We ran r²SCAN+rVV10 on amorphous silicon titanium niobium oxide (Ti/(Si+Ti+Nb) = 0.3, Nb/(Si+Ti+Nb) = 0.09) (remark: a learned potential made the glass; this method failed its lab check; its conductivities tend to be low) and found that its Allen-Feldman thermal conductivity (600 K) is 0.987 W/(m K).

We ran r²SCAN+rVV10 on amorphous Ge15P10Se40Te35 (remark: a learned potential made the glass; this method failed its lab check; its conductivities tend to be low) and found that its Allen-Feldman thermal conductivity (100 K) is 0.115 W/(m K), its Allen-Feldman thermal conductivity (150 K) is 0.120 W/(m K), its Allen-Feldman thermal conductivity (200 K) is 0.122 W/(m K), its Allen-Feldman thermal conductivity (250 K) is 0.123 W/(m K), its Allen-Feldman thermal conductivity (400 K) is 0.124 W/(m K) and its Allen-Feldman thermal conductivity (500 K) is 0.124 W/(m K).

We ran r²SCAN+rVV10 on amorphous tantalum gallium hafnium oxide (Ga/(Ta+Ga+Hf) = 0.17, Hf/(Ta+Ga+Hf) = 0.11) (remark: a learned potential made the glass; this method failed its lab check; its conductivities tend to be low) and found that its Allen-Feldman thermal conductivity (100 K) is 0.367 W/(m K), its Allen-Feldman thermal conductivity (150 K) is 0.488 W/(m K), its Allen-Feldman thermal conductivity (200 K) is 0.576 W/(m K), its Allen-Feldman thermal conductivity (250 K) is 0.641 W/(m K), its Allen-Feldman thermal conductivity (400 K) is 0.756 W/(m K) and its Allen-Feldman thermal conductivity (500 K) is 0.795 W/(m K).

We ran r²SCAN+rVV10 on a-SiON (36.7 at.% Si, 43 at.% O and 20.3 at.% N) (remark: a learned potential made the glass; this method failed its lab check; its conductivities tend to be low) and found that its Allen-Feldman thermal conductivity (600 K) is 1.32 W/(m K).